Task: estimate the r2SCAN result for orthorhombic AuCaSr$_{2}$ in Pnma.
Answer: Fermi-level DOS including spin-orbit effects 0.88 per eV per atom

Q: What does r2SCAN give for Tl2BaCeF8 in Pmmm?
A: The number of 6s electrons per thallium atom in filled states is 1.9, the mean energy of the filled thallium 6s states measured from the valence band edge is -1.85 eV, the number of 6p electrons per thallium atom in filled states is 0.4, the mean energy of the filled thallium 6p states measured from the valence band edge is -3.05 eV, the number of 5p electrons per barium atom in filled states is 5.9 and the mean energy of the filled barium 5p states measured from the valence band edge is -9.79 eV.